[DFT-r2SCAN] VPbS2 (P63/mmc, no. 194), biaxial ε∥ = -3%, (11-20) plane: calculated band gap = 0.0 eV